According to PBEsol on HSE06 geometries, Cd on Ga's site next to Mg on Ga's site in wurtzite GaN [P63mc] (charge 0, spin 1, about Cs symmetry, nucleus: Mg with 4 N at 2.02 to 2.06 Å, part of the defect, 2.06 Å from the atom with the most spin) (remark: the isotropic part lacks core polarization) has a ²⁵Mg isotropic hyperfine coupling constant of 1.62 MHz and a b(²⁵Mg) = (A∥ − a)/2 of -0.26 MHz.
According to r²SCAN on HSE06 geometries, an Y–Mg defect pair (Y_Al–Mg_Al) in α-Al₂O₃ (charge +2, spin 3/2, about C1 symmetry, nucleus: Mg with 5 O at 1.89 to 2.41 Å, part of the defect, 2.52 Å from the atom with the most spin) (remark: the isotropic part lacks core polarization) has a ²⁵Mg isotropic hyperfine coupling constant of 1.23 MHz and a b(²⁵Mg) = (A∥ − a)/2 of -0.05 MHz.